DFT results

compound & theory & remark & energy barrier for migration along [001] of the pair formed by Pt on a Cu site and a Cu vacancy [eV] & energy barrier for migration along [1-20] of the pair formed by Pt on a Cu site and a Cu vacancy [eV] & activation energy for migration of the Pt interstitial or interstitialcy along [001] [eV] & activation energy for migration of the Pt interstitial or interstitialcy along [1-20] [eV] \\
\hline
Pt migration along the Σ5 (210)[001] symmetric tilt grain boundary in fcc Cu & r²SCAN & this method missed its lab check & 0.79 & 0.84 & 1.23 & 1.59 \\